DFT results

r²SCAN run on ilmenite-type zinc metatitanate, Ga-on-Zn substitution, 1 out of 8 finished: lattice constant a = 5.068 Å, lattice constant c = 13.85 Å, mean distance from the doped site to its 6 nearest neighbours = 2.024 Å, change in volume per atom = -0.315 %
r²SCAN run on trigonal KNaTiF6 (P312) finished: lattice constant a = 5.631 Å, lattice constant c = 5.373 Å
HSE06 run on monoclinic MgGa2GeO6 (C2/c) finished: lattice constant a = 9.103 Å, lattice constant b = 10.38 Å, lattice constant c = 5.519 Å, density = 4.646 g/cm³, mean distance to the nearest neighbour = 1.821 Å, β of the conventional cell = 114.4 °
GGA-PBEsol run on Ti5Te4 (I4/m), Co substituting for Ti (12-fold site), 10% Co finished: lattice constant a = 9.960 Å, lattice constant c = 3.709 Å, change in volume per atom = -1.014 %
r²SCAN run on orthorhombic Ni4Cu3Al7 (Amm2) finished: lattice constant a = 2.908 Å, lattice constant b = 4.092 Å, lattice constant c = 28.68 Å
r²SCAN run on Ag3Ga2AlSe6 (I-4), Hg substituting for Ga (site 2 of 3), 1 in 4 finished: lattice constant a = 5.995 Å, lattice constant c = 33.74 Å, mean distance from the doped site to its 4 nearest neighbours = 2.650 Å, change in volume per atom = 1.921 %
r²SCAN run on trigonal Hg2ZnTe3 (P3m1), In-on-Hg substitution (site 1 of 2), 1 out of 8 finished: lattice constant a = 4.564 Å, lattice constant c = 11.18 Å, mean distance from the doped site to its 4 nearest neighbours = 2.841 Å, change in volume per atom = 1.492 %
r²SCAN run on orthorhombic barium orthosilicate (Pnma), Sb-on-Si substitution, 1 out of 4 finished: lattice constant a = 7.511 Å, lattice constant b = 5.988 Å, lattice constant c = 10.41 Å, mean distance from the doped site to its 4 nearest neighbours = 1.960 Å, change in volume per atom = 4.534 %
HSE06 run on ZrI2 (zirconium diiodide), Cl-on-I substitution (site 1 of 2) in a sheet, 1 out of 24 finished: lattice constant a = 3.717 Å, lattice constant b = 6.860 Å, height between the outermost atoms = 4.455 Å, mean distance from the doped site to its 3 nearest neighbours = 2.615 Å, change in area per atom = -0.750 %
rVV10 run on MnAsSe4 (C2/m) finished: lattice constant a = 11.76 Å, lattice constant b = 3.659 Å, lattice constant c = 6.437 Å, density = 5.409 g/cm³, mean distance to the nearest neighbour = 2.518 Å, β of the conventional cell = 98.76 °
r2SCAN+rVV10 run on epsilon-indium monoselenide, vanadium-on-Se substitution (site 1 of 2), 1 out of 16 finished: lattice constant a = 4.021 Å, lattice constant c = 16.30 Å, mean distance from the doped site to its 3 nearest neighbours = 2.794 Å, change in volume per atom = -3.112 %
r²SCAN run on Cu2CdSnTe4 (I-42m), Si substituting for Te, 1 in 16 finished: lattice constant a = 6.201 Å, lattice constant c = 12.35 Å, mean distance from the doped site to its 4 nearest neighbours = 2.453 Å, change in volume per atom = -1.902 %